Crystal & Symmetry & Method & Remark & Enthalpy of mixing ΔH$_{mix}$ from the C2/m end members ScBr$_2$I and ScBr$_2$Cl [meV per atom] \\
\hline
Sc$_2$Br$_4$ICl & Cm, No. 8 & LDA (VWN) & doubtful: it includes the strain energy of another functional's geometry & 2.152 \\